DFT results

* NiPt5 (010) surface (#65), outermost layer 2 Pt, subsurface NiPt: r2SCAN meta-GGA magnetic moment within the atomic spheres of the uppermost Ni atoms 1.22 Bohr magnetons
* SrMn(SO4)2 (R-3), (10-14) surface, ending in O over O and O: r2SCAN+U magnetic moment within the atomic spheres of the uppermost Mn atoms 4.21 Bohr magnetons
* Ti2VAl3 (010) surface (#65), outermost layer TiAl, subsurface VAl: r2SCAN meta-GGA magnetic moment within the atomic spheres of the uppermost Ti atoms 0.98 Bohr magnetons, magnetic moment within the atomic spheres of the uppermost V atoms 1.50 Bohr magnetons
* PrCrTeO6 (10-10) surface (#163), outermost layer Cr (out of CrTe), subsurface half a layer of O, half a layer of O, Te (out of CrTe) and Pr2O4: r2SCAN+U (remark: 4f moments left out) magnetic moment within the atomic spheres of the uppermost Cr atoms 2.29 Bohr magnetons
* La3VO5(OH)3 (12-1) surface (#11), outermost layer H (out of VOH), subsurface O, H, O2H, O, VO (out of VOH) and La: r2SCAN+U magnetic moment within the atomic spheres of the uppermost V atoms 0.71 Bohr magnetons
* Y2MnZnC (P4/mmm), (001) surface, ending in half a plane of MnZn over Y2C: r2SCAN meta-GGA magnetic moment within the atomic spheres of the uppermost Mn atoms 3.42 Bohr magnetons
* monoclinic vanadium ditelluride (10-1) surface (#12), outermost layer Te, subsurface V: r2SCAN+rVV10 magnetic moment within the atomic spheres of the uppermost V atoms 1.25 Bohr magnetons
* CmSi2 (I41/amd), (101) surface, ending in Cm over Si: r2SCAN meta-GGA local magnetic moment of the topmost Cm atoms (within atomic spheres) 6.85 Bohr magnetons
* Sr3Cr2MoO9 (P-3m1), (10-10) surface, ending in half a plane of O over SrCrO, 2 O and SrMoO: r2SCAN+U magnetic moment within the atomic spheres of the uppermost Cr atoms 1.43 Bohr magnetons
* ScCrN2 (10-14) surface (#166), outermost layer ScCrN2, subsurface ScCrN2: r2SCAN meta-GGA magnetic moment within the atomic spheres of the uppermost Cr atoms 2.24 Bohr magnetons
* Co(VO)2(PO4)2 (001) surface (#14), outermost layer O, subsurface half a layer of P and 2 O: r2SCAN+U magnetic moment within the atomic spheres of the uppermost V atoms 0.03 Bohr magnetons, magnetic moment within the atomic spheres of the uppermost Co atoms 2.55 Bohr magnetons
* TiVO3 (R-3), (0001) surface, ending in V over 3 O: r2SCAN+U magnetic moment within the atomic spheres of the uppermost V atoms 1.95 Bohr magnetons
* CuWO4 (copper tungstate) (#2), (110)-oriented surface, outermost layer O, subsurface WO: r2SCAN meta-GGA magnetic moment within the atomic spheres of the uppermost Cu atoms 0.67 Bohr magnetons
* CaCuSi4O10 (P4/ncc), (102) surface, ending in O over O and Cu: r2SCAN meta-GGA magnetic moment within the atomic spheres of the uppermost Cu atoms 0.54 Bohr magnetons
* TiCu2 (100) surface (#63), outermost layer Cu, subsurface Ti: r2SCAN meta-GGA magnetic moment within the atomic spheres of the uppermost Ti atoms 0.65 Bohr magnetons
* Cs3CoCl5 (101) surface (#140), outermost layer half a layer of Cl, subsurface Cl and Cs: r2SCAN+U+rVV10 magnetic moment within the atomic spheres of the uppermost Co atoms 2.58 Bohr magnetons
* α-Fe6Ga5 (11-1) surface, outermost layer half a layer of Fe, subsurface Ga: r2SCAN meta-GGA magnetic moment within the atomic spheres of the uppermost Fe atoms 3.03 Bohr magnetons
* CrPuO3 (100) surface (#62), outermost layer 2 O, subsurface Pu: r2SCAN meta-GGA magnetic moment within the atomic spheres of the uppermost Pu atoms 4.37 Bohr magnetons, magnetic moment within the atomic spheres of the uppermost Cr atoms 2.28 Bohr magnetons
* Ni2P2O7 (nickel pyrophosphate) (#12), (11-1)-oriented surface, outermost layer 2 O, subsurface P: r2SCAN+U magnetic moment within the atomic spheres of the uppermost Ni atoms 1.63 Bohr magnetons
* Y2FeCrO6 (111) surface (#14), outermost layer O, subsurface 3 O: r2SCAN+U magnetic moment within the atomic spheres of the uppermost Cr atoms 2.25 Bohr magnetons, magnetic moment within the atomic spheres of the uppermost Fe atoms 3.75 Bohr magnetons
* Rb3V2Br9 (0001) surface (#194), outermost layer Rb, subsurface 3 Br: r2SCAN+U+rVV10 magnetic moment within the atomic spheres of the uppermost V atoms 1.81 Bohr magnetons
* MnBe2 (10-11) surface (#194), outermost layer half a layer of Be, subsurface 2 Be: r2SCAN meta-GGA magnetic moment within the atomic spheres of the uppermost Mn atoms 3.81 Bohr magnetons
* full-Heusler Co2MnGe (110) surface, outermost layer Co2MnGe, subsurface Co2MnGe: r2SCAN meta-GGA magnetic moment within the atomic spheres of the uppermost Co atoms 1.42 Bohr magnetons, magnetic moment within the atomic spheres of the uppermost Mn atoms 3.63 Bohr magnetons
* Co5Al6 (100) surface (#71), outermost layer Co5Al6, subsurface Co5Al6: r2SCAN meta-GGA magnetic moment within the atomic spheres of the uppermost Co atoms 1.06 Bohr magnetons
* serrabrancaite (MnPO4·H2O), (010)-oriented surface, outermost layer 2 O, subsurface 2 H and P: r2SCAN+U magnetic moment within the atomic spheres of the uppermost Mn atoms 3.29 Bohr magnetons
* AgFeV2O7 (100) surface (#2), outermost layer O, subsurface O and AgFe: r2SCAN+U magnetic moment within the atomic spheres of the uppermost Fe atoms 3.78 Bohr magnetons
* Ag2PdIrF8 (110) surface (#2), outermost layer F, subsurface F, F and AgF: r2SCAN meta-GGA magnetic moment within the atomic spheres of the uppermost Ir atoms 0.47 Bohr magnetons
* Ag2FeSnSe4 (110) surface (#31), outermost layer Sn, subsurface Se: r2SCAN+rVV10 magnetic moment within the atomic spheres of the uppermost Fe atoms 3.54 Bohr magnetons
* NiCu (01-12) surface (#166), outermost layer NiCu, subsurface NiCu: r2SCAN meta-GGA magnetic moment within the atomic spheres of the uppermost Ni atoms 0.90 Bohr magnetons
* MnNi6Ge (100) surface (#123), outermost layer half a layer of NiGe, subsurface 2 Ni: r2SCAN meta-GGA magnetic moment within the atomic spheres of the uppermost Ni atoms 0.71 Bohr magnetons, magnetic moment within the atomic spheres of the uppermost Mn atoms 3.55 Bohr magnetons
* Ce2NCl3 (110) surface (#72), outermost layer half a layer of Cl, subsurface Cl: r2SCAN+U magnetic moment within the atomic spheres of the uppermost Ce atoms 0.93 Bohr magnetons
* FeCoGe4 (110) surface (#65), outermost layer half a layer of Co, subsurface Ge: r2SCAN meta-GGA magnetic moment within the atomic spheres of the uppermost Co atoms 1.02 Bohr magnetons, magnetic moment within the atomic spheres of the uppermost Fe atoms 1.09 Bohr magnetons